{"formula": "RaNiCl6", "sg": "R-3m, no. 166", "case": "on the lattice of RaPdCl6", "xc": "PET-MAD-S 1.6 (machine-learned potential)", "bulk modulus B0 [GPa]": 19}
{"formula": "Ta6W5Al", "sg": "Immm, no. 71", "xc": "DFT (r2SCAN)", "bulk modulus B0 [GPa]": 240}
{"formula": "Au2Ge3", "sg": "P63/mmc", "xc": "DFT (PBEsol)", "bulk modulus B0 [GPa]": 101}
{"formula": "Li2Ga2Se3Te", "sg": "C2, no. 5", "case": "on the lattice of Li2Ga2S3Te", "xc": "SevenNet-0 (machine-learned potential)", "bulk modulus B0 [GPa]": 53}
{"formula": "Mg2HgS2Te", "sg": "Cmc21, no. 36", "xc": "PET-OMat-S (machine-learned potential)", "bulk modulus B0 [GPa]": 45}
{"formula": "CaPbCu4O6", "sg": "Pmm2, no. 25", "xc": "MACE-MPA-0 (machine-learned potential)", "bulk modulus B0 [GPa]": 56}
{"formula": "In3Ga4P4As3", "sg": "R3m, no. 160", "xc": "SevenNet-l3i5 (machine-learned potential)", "bulk modulus B0 [GPa]": 58}
{"formula": "NaRhS2", "sg": "P-3m1, no. 164", "xc": "DFT (PBEsol)", "bulk modulus B0 [GPa]": 74}
{"formula": "MoPt2Co", "sg": "Cmcm", "xc": "MACE-MPA-0 (machine-learned potential)", "bulk modulus B0 [GPa]": 270}
{"formula": "Mo3Cr5", "sg": "P4/mmm, no. 123", "xc": "MACE-MPA-0 (machine-learned potential)", "bulk modulus B0 [GPa]": 280}
{"formula": "LiScNiSi", "sg": "F-43m, no. 216", "xc": "DFT (r2SCAN)", "bulk modulus B0 [GPa]": 118}
{"formula": "Fe2Co5Ni", "sg": "I4/mmm", "xc": "DFT (PBEsol)", "bulk modulus B0 [GPa]": 230}